- monoclinic Bi1 Ca4 N2 Sb1 Zn2 in Pm: MS-B86bl (remark: doubtful: it includes the strain energy of another functional's geometry) ΔH_mix relative to Ca2ZnNBi (P21/m) and Ca2ZnNSb (P21/m) 1.245 meV atom⁻¹